When the aqueous equilibrium [Ag(C3H4N2)(H2O)2]⁺ ⇌ [Ag(C3H4N2)(OH)] + H2O + H⁺ (ligand, in any protonation state: imidazole) is calculated with ωB97M-V/SMD//B3LYP-D4 with 12 explicit outer waters plus a DLPNO-CCSD(T) correction found without them (remark: the same calculation in ωB97M-V/SMD missed its lab check; the method's mean absolute error on like measurements is 1.9 log units), the pKa at 25 °C is 9.8.

We ran DFT (r2SCAN) on a Zn atom (bonded to 5 O; 3.84 Å from the defect) at an O vacancy holding one H (charge +1; as H on metal; the missing O was bonded to 1 In, 1 Ga and 2 Zn; nearest metals Zn at 1.7 Å, Zn at 1.8 Å, Ga at 2.1 Å, In at 3.0 Å and Zn at 3.2 Å) in melt-quenched amorphous InGaZnO<sub>4</sub> (quench rate 3 K/ps) (remark: such values missed their lab check; a learned potential made the glass; includes a lasting rearrangement of the glass) and found that its quadrupole coupling C_Q of ⁶⁷Zn is 12.1 MHz and its field-gradient asymmetry η is 0.56.

We ran r2SCAN-D4//PBE0-D3(BJ) on the gas-phase reaction SnBr4 + NH3 → SnBr3(NH2) + HBr (remark: not checked against measurements; the saddle lies below the separated products; the barrier from the reactants' complex may be much higher) and found that its activation enthalpy at 298 K (one step, from separated reactants) is 58.9 kJ/mol.

When the aqueous half-reaction [Pt(OH)2(H2O)4]²⁺ + 2 H⁺ + 2 e⁻ ⇌ [Pt(H2O)4]²⁺ + 2 H2O is calculated with ωB97M-V/C-PCM//B3LYP-D4 with no outer waters (remark: the same calculation in ωB97M-V/SMD missed its lab check), the standard reduction potential vs SHE is 1.31 V.

When the gas-phase ligand exchange SnCl4 + Al(C2H5)3 → Sn(C2H5)Cl3 + Al(C2H5)2Cl is calculated with ωB97X-D3(BJ), the Sn-Cl distance (reacting bond in the first reactant) is 2.28 Å, the Sn-Cl Mayer bond order (reacting bond in the first reactant) is 1.04, the Hirshfeld charge on the Sn in the first reactant is 0.56 e, the Al-C distance (reacting bond in the second reactant) is 1.96 Å, the Al-C Mayer bond order (reacting bond in the second reactant) is 1.03 and the Hirshfeld charge on the Al in the second reactant is 0.57 e.

We ran DFT (r2SCAN) on wurtzite GaN with Mg on 25% of the cation sites and W on 8.33% of the cation sites (stress-free, one quasi-random Ga32Mg12W4N48 cell, single domain) (remark: not checked against measurements) and found that its piezoelectric constant e33 is 0.93 C/m², its piezoelectric constant e31 is -0.33 C/m², its piezoelectric constant e15 is -0.23 C/m² and its piezoelectric constant e31,f of a clamped film is -0.63 C/m².

We ran ωB97M-V//PBE0-D3(BJ) on gaseous Mo(thd)3 (thd: 2,2,6,6-tetramethyl-3,5-heptanedionato) and found that its energy of the broken-symmetry doublet relative to the quartet is 75.6 kJ/mol.

When single Ti atom on a pristine 2D InSe sheet, one monolayer thick and freestanding (where the adatom comes to rest) is calculated with r2SCAN+rVV10 (remark: the spin state depends on the k-mesh), the Hirshfeld moment of Ti is 2.56 μB and the net spin moment is 4 μB.